| compound | system | method | remark | reaction energy relative to the gas-phase molecule and the pristine glass (negative = exothermic) [eV] |
|---|---|---|---|---|
| a-SiCN:H with 21 at.% H (modeled as Si₄₆N₃₂C₂₆H₂₈) | reaction Si-C + NH3 → Si-NH2 + H-C of one molecule with one Si-C bond, at one 1.88 Å bond picked as typical, with the attacked Si bonded to 2 N and 2 C, and the leaving C to 1 H and 3 Si at angles of 109°, 114° and 116° to the bond | PBE0-D3(BJ) on r2SCAN+rVV10 geometries | the same calculation in r2SCAN+rVV10 missed its lab check on reaction energies; the glass is a bond-switching model; this glass's gap and easiest reactions may be those of defects | -0.14 |